DFT results

1. near-interfacial V_O in an amorphous HfO2/Al2O3 bilayer, both layers amorphous, a-HfO2 side, 1.7 Å from interface 2, local coordination 1 Al + 2 Hf: HSE (remark: one site in one model; the carrier is trapped on other atoms nearby; this method missed its lab check) isotropic 177Hf hyperfine parameter at the most spin-polarized atom in charge state +1 181.2 MHz